First-principles data

PET-MAD-S 1.6 (machine-learned potential) run on Hf4CN in I41md, (110) surface, 5.3 Å film finished: E_surf = 2.63 J/m2
HSE06 run on PtTe(101) slab in P4_2/mmc, 13.6-Å-thick slab (remark: doubtful: it includes the strain energy of another functional's geometry) finished: E_surf = 0.59 J/m2
HSE06 run on ordered AgTe0.5S1.5(010) slab in Cc, 5.7-Å-thick slab finished: E_surf = 0.15 J/m2
LDA run on TiPSe in Immm, (100) surface, 10.0 Å film (remark: doubtful: it includes the strain energy of another functional's geometry) finished: E_surf = 1.52 J/m2
optB88-vdW run on IrIn2(110) slab in Fm-3m, 6.7-Å-thick slab (remark: doubtful: it includes the strain energy of another functional's geometry) finished: E_surf = 1.06 J/m2
r2SCAN+SOC run on PtCu2 in I41/amd, (001) surface, 5.6 Å film finished: E_surf = 1.93 J/m2
LDA+U run on TbTl3(111) slab in Pm-3m, 5.4-Å-thick slab (remark: not the ground state; doubtful: the cells may be in different spin or electronic states, so their differences needn't come from the stated change) finished: E_surf = 0.27 J/m2
r²SCAN run on ScZrGe4(010) slab in Amm2, 5.7-Å-thick slab finished: E_surf = 1.71 J/m2
PBEsol run on LuAlO3 in Pnma, (001) surface, 7.6 Å film finished: E_surf = 1.79 J/m2
mBEEF run on Ni3Cu(110) slab in P4/mmm, 3.5-Å-thick slab (remark: doubtful: it includes the strain energy of another functional's geometry) finished: E_surf = 2.05 J/m2
MACE-MPA-0 (machine-learned potential) run on Ti5Si(10-10) slab in R32, 8.6-Å-thick slab finished: E_surf = 1.82 J/m2
PBEsol run on Ga2Al2AsSb3 in Cm, (010) surface, 6.4 Å film finished: E_surf = 0.64 J/m2
PET-OMat-S (machine-learned potential) run on VIr3(10-10) slab in P6_3/mmc, 9.4-Å-thick slab finished: E_surf = 2.66 J/m2
r²SCAN run on Hf5Fe4Pd(110) slab in P4/mmm, 8.7-Å-thick slab (remark: doubtful: it includes the strain energy of another functional's geometry) finished: E_surf = 2.28 J/m2
HISS run on Sr2Sb2Te(101) slab in I4/mmm, 16.6-Å-thick slab (remark: doubtful: it includes the strain energy of another functional's geometry) finished: E_surf = 0.31 J/m2
HSE12 run on La2Au4Ag3 in Fmmm, (001) surface, 7.2 Å film (remark: doubtful: it includes the strain energy of another functional's geometry) finished: E_surf = 0.83 J/m2
PBEsol run on Zr4Zn3Al in P4/mmm, (110) surface, 4.3 Å film finished: E_surf = 1.77 J/m2
r²SCAN run on Sc6SeS5(010) slab in C2/m, 16.5-Å-thick slab finished: E_surf = 1.14 J/m2
r²SCAN run on HfOsAs(10-10) slab in P-62m, 22.5-Å-thick slab finished: E_surf = 2.04 J/m2
r²SCAN run on La5IrGa2 in Pbam, (010) surface, 18.1 Å film finished: E_surf = 0.83 J/m2
r²SCAN run on ZnTe (zinc telluride), (110)-oriented surface, 8.6-Å-thick slab finished: E_surf = 0.32 J/m2 [expt.: surface energy = 0.56 J/m² ((110) face, fracture energy, fracture experiments)]
r2SCAN+SOC run on ScRu2Ga2(100) slab in P4/mbm, 3.5-Å-thick slab (remark: doubtful: it includes the strain energy of another functional's geometry) finished: E_surf = 1.84 J/m2
r²SCAN run on Ca3Ag2F8(100) slab in P2/m, 20.0-Å-thick slab finished: E_surf = 0.34 J/m2
PBEsol run on Ag2PdSnF8(110) slab in P-1, 7.5-Å-thick slab finished: E_surf = 0.08 J/m2